Calculated properties

With RPBE, we obtain for CrFe₂ in #164 a magnetic moment of 1.23 μB/atom.
With PBE, we obtain for MgZnSe₂ in #156 a lattice constant a of 4.142 Å, a lattice constant c of 13.58 Å, a density of 4.074 g/cm³, a mean distance to the nearest neighbour of 2.519 Å and a shortest distance between two atoms of 2.485 Å.
With r2SCAN, we obtain for B₆P₅As in #8 a lattice constant a of 10.72 Å, a lattice constant b of 3.234 Å and a lattice constant c of 9.151 Å.
With HSEsol, we obtain for Ge2ZrTiO8 in I-4 a theoretical band gap of 4.26 eV.
Calculations on Au substituting for Co in RuCo2AgAl4 in R-3m (1 in 8) with PBEsol yield a density of states within about 0.4 eV of the Fermi level of 0.498 states/eV per atom, a spin polarisation near the Fermi level of -9.96 %, a net spin moment of the cell of 2.342 μB and a largest spin moment on one atom of 0.369 μB.
With PBE, we obtain for the (11-20) surface of NaCrSSe in R3m (5.5 Å film) a largest spin moment on one atom of 2.795 μB.
Calculations on F substituting for O in Sr2MgReO6 in Fm-3m (1 in 24) with PBE yield a density of states within about 0.4 eV of the Fermi level of 0.333 states/eV per atom, a spin polarisation near the Fermi level of 68.39 % and a net spin moment of the cell of 4.96 μB.
Calculations on the (100) surface of TaMo in #65 (8.0 Å thick) with PBEsol yield a surface energy of 3.47 J/m2.